Computed values

| compound | method | remark | 0 K thermochemical threshold energy [eV] |
|---|---|---|---|
| dissociative attachment process e + GaH2Cl → Cl + GaH2⁻ in the gas phase | ωB97M-V//ωB97X-D3(BJ) | not checked against measurements | 3.37 |